DFT results

We ran GGA-PBEsol on orthorhombic Hf4Zr3Sn (Pmm2, no. 25) and found that its near-Fermi-level density of states (DOS, window half-width ≈ 0.2 eV) is 0.916 states/eV per atom.
We ran GGA-PBEsol on trigonal Na2PO8Cl (P3, no. 143) (under uniaxial strain of -3% in the [0001] direction) and found that its average transverse strain is 2.067 %.
When monoclinic InGaAl2O6 (Pm, no. 6) is calculated with r²SCAN, the calculated bandgap energy is 3.18 eV.
When rhombohedral Li2SbNbO6 (R-3, no. 148) is calculated with GW (G0W0@PBE), the calculated bandgap energy is 4.49 eV.
When Ca2CdGe (Fmmm) is calculated with revPBE, the V/N is 26.8 Å3/atom.
When Hf3ZrC2N2 (Pm) (-0.5% uniaxial strain along [001]) is calculated with GGA-PBEsol, the length of lattice vector a is 5.597 angstrom, the cell parameter along the b axis is 3.234 angstrom, the c is 5.567 angstrom, the density is 11.86 g/cm^3, the average nearest-neighbor distance is 2.267 angstrom and the shortest N–X distance (X in the first shell) is 2.262 angstrom.
We ran AM05 on orthorhombic MnFePtPd (Cmmm, no. 65) and found that its calculated bandgap energy is 0.00 eV.
When tetragonal In5PAs4 (I-4, no. 82) (under uniaxial strain of -2% in the [100] direction) is calculated with DFT-LDA, the calculated bandgap energy is 0.00 eV.
When monoclinic W2SeTe3 (P21/m, no. 11) is calculated with optB88-vdW, the near-Fermi-level density of states (DOS, window half-width ≈ 0.4 eV) is 0.270 states/eV per atom.
We ran GGA-PBEsol on monoclinic Sr4RhSbO8 (C2/m, no. 12) (under uniaxial strain of +1.5% in the [010] direction) and found that its length of lattice vector a is 13.05 angstrom, its cell parameter along the b axis is 4.062 angstrom, its c is 7.884 angstrom, its density is 5.864 g/cm^3, its average nearest-neighbor distance is 2.122 angstrom and its shortest Sb–X distance (X in the first shell) is 1.971 angstrom.
We ran PBE+U on orthorhombic Eu2NiP3 (Pnma, no. 62) and found that its total magnetic moment per atom is 2.29 μ_B/atom.
We ran GGA-PBEsol on Al3Ta3N8 (Pm) and found that its length of lattice vector a is 7.893 angstrom, its cell parameter along the b axis is 3.304 angstrom, its c is 7.991 angstrom, its density is 6.576 g/cm^3, its average nearest-neighbor distance is 1.899 angstrom and its lattice angle β of the conventional cell is 116.9 deg.